ωB97M-V//r2SCAN+rVV10 with a CCSD(T) cluster correction predicts that the reaction O-H* + GeCl4 → O-GeCl3* + HCl on amorphous SiO2 with a methylated surface, used as a model of SiOCH, having 2.8 Si-CH3 and 1.4 OH per square nanometer (1.45 nm² periodic slab model) (remark: not checked against measurements; one patch of a glass that a learned potential made; the slab may have a lower form) has a reaction energy with the products still adsorbed, referenced to the separated reactants of -0.37 eV, a reaction energy including product desorption, relative to the separated reactants of -0.09 eV and a product desorption energy of 0.29 eV.

optB88-vdW//r2SCAN+rVV10 gives the reaction HfCl4 → HfCl3* + Cl* at a full inhibitor layer of thiophene (bound by thiophene → C4H4S*; 2.5 per nm²), less one molecule per cell, on bare Ru(0001) surface (1.57 nm² periodic slab model) (remark: not checked against measurements) a reaction energy with the products still adsorbed, referenced to the separated reactants of -1.98 eV.